{"formula": "interstitial H in a stack of orthorhombic Hf0.5Zr0.5O2 between TiN(111) electrodes with 5.6 more O per nm²", "case": "2.6 Å inside the electrode from interface 1, 6.3×10¹³ per cm²", "xc": "GGA-PBEsol", "remark": "one site in one model", "Bader partial charge of H [e]": -0.37}